| Compound | Space group | System | Method | Remark | Surface energy [J/m2] |
|---|---|---|---|---|---|
| Cu3Ge2Ta2O12 | Pn-3 | (211) surface plane | r2SCAN+U | may be polar | 1.5 |
| WC-type RuB | - | (11-20) surface plane | r²SCAN | - | 3.1 |
| Mn5O8 | P4332 | (100) surface plane | r2SCAN+U | - | 1.1 |
| V6TcRu | I4/mmm | (114) surface plane | r²SCAN | - | 3.1 |
| MnPtSi | Pnma | (112) surface | r²SCAN | - | 1.3 |
| TlLuF6 | R-3 | (11-23) surface plane | r²SCAN | - | 0.5 |
| ScZrFeAl3 | R3m | (21-31) surface plane | r²SCAN | - | 1.8 |
| Cs2GeCl4 | Pnma | (012) surface plane | r2SCAN+rVV10 | - | 0.2 |
| Ga2Te3 | C2221 | (111) surface plane | r2SCAN+rVV10 | - | 0.4 |
| Mo3C2 | Cmcm | (011) surface plane | r²SCAN | - | 2.3 |
| ZrNb2Cl6 | P-1 | (1-11) surface plane | r2SCAN+rVV10 | - | 0.3 |
| HfTi2 | P6/mmm | (0001) surface plane | r²SCAN | - | 2.2 |